crystal; system; functional; remark; adsorption energy relative to that on the clean surface (positive = destabilized) [eV]
CH3 adsorbed on the (0001) surface of Ru precovered with 1.9 chd per nm²; 1.59 nm² cell, chd: 1,3-cyclohexadiene; r²SCAN+rVV10//rev-vdW-DF2; "the same calculation in rev-vdW-DF2 missed its lab check on clean surfaces; the clean surface's cell may differ in width"; 0.21